First-principles data

formula  space group  case  theory  remark  γ_surf [J/m2]
Rb2TaNiS4  C2/c  (100) surface  r2SCAN+rVV10  -  0.24
L12 NiFe3  -  (111) slab  r²SCAN  -  2.31
cubic perovskite TaThN3  -  (210) slab  r2SCAN+rVV10  perhaps lowered by a distortion  1.05
tristrontium aluminate (Sr3Al2O6)  R-3  (0001) slab  r2SCAN+rVV10  -  1.26
VW  Cmmm  (131) surface  r²SCAN  -  3.46
Mo3Nb8CoO32  P1  (010) slab  r²SCAN  may be polar  0.67
ScRbO2  R-3m  (10-14) slab  r2SCAN+rVV10  -  0.63
Nb5GaSn2  I4/mcm  (111) surface  r2SCAN+rVV10  -  2.28
Ni2Sc3  P-1  (321) slab, non-spin-polarized  r²SCAN  -  1.40
AlCr7VTa3  P3m1  (01-13) slab, non-spin-polarized  r²SCAN  -  3.10
sodium zirconium oxide (Na2ZrO3)  C2/m  (021) slab  r²SCAN  -  0.98
Hf3SiO  Cmcm  (131) slab  r2SCAN+rVV10  -  2.18
BeCu4Er  P-6m2  (11-21) slab  r²SCAN  -  1.61
WMn8Ni9Al18  C2/m  (110) surface  r²SCAN  -  1.90
Au16Y15Sb  Fm-3m  (311) slab  r²SCAN  -  1.12
FeMn3  Pmmm  (010) slab  r²SCAN  -  1.84